cobalt (Co) (space group P63/mmc), isolated 1.06 nm thick (10-10) slab, 10-atomic-layer slab, Co-terminated on both sides with an unrelaxed first interlayer spacing of 0.71 Å by DFT-PBEsol (remark: not checked against measurements) -> excess energy over the bulk crystal (0 K) 0.326 eV/atom, excess energy per nominal surface area (0 K) 2.69 J/m²
copper (Cu) (space group Fm-3m), isolated 0.25 nm thick (110) slab, 2 monolayers by DFT-r2SCAN (remark: not checked against measurements) -> excess energy over the bulk crystal (0 K) 0.937 eV/atom, excess energy per nominal surface area (0 K) 1.66 J/m²
NiSi (space group Pnma), free-standing 0.51 nm thick (100) film, 8 atomic layers, both faces Si-terminated and cut 0.87 Å above the next Ni layer by DFT-r2SCAN (remark: not checked against measurements) -> excess energy over the bulk crystal (0 K) 0.669 eV/atom, excess energy per nominal surface area (0 K) 2.31 J/m²
molybdenum disilicide (MoSi2) (space group I4/mmm), isolated 1.13 nm thick (110) slab, 5 monolayers by RPBE on rescaled r2SCAN geometries (remark: not checked against measurements) -> excess energy over the bulk crystal (0 K) 0.303 eV/atom, excess energy per nominal surface area (0 K) 2.02 J/m²